[transition-state theory on rev-vdW-DF2//r²SCAN+rVV10] wurtzite-structure (B4) CoO(0001) with 5.7 bridging OH per nm², standing in for the native oxide of cobalt, reaction O-H* + Hf(NMe2)4 → O-Hf(NMe2)3* + HNMe2 (Hf(NMe2)4 = tetrakis(dimethylamido)hafnium) at a full inhibitor layer of (dimethylamino)trimethylsilane (bound by SiMe3(NMe2) + H* → SiC3H9* + C2H7N; 2.8 per nm²), less one molecule per cell,, 1.40 nm² surface unit cell, gas-phase pressure of 10 Pa (remark: not checked against measurements; this method nearly closes the oxide's gap; with estimated vibrations): log10 of the net rate per site in s⁻¹, ignoring competing reactions (150 °C) = -5.3, log10 of the net rate per site in s⁻¹, ignoring competing reactions (250 °C) = -5.7, log10 of the net rate per site in s⁻¹, ignoring competing reactions (350 °C) = -5.9